1. weberite-type Na2NiCrF7, biaxially strained by -0.5% in the (001) plane: DFT-r2SCAN largest atomic spin magnetic moment 2.882 μ_B, strain energy per atom 0.441 meV atom⁻¹, mean biaxial stress (tension positive) -0.734 GPa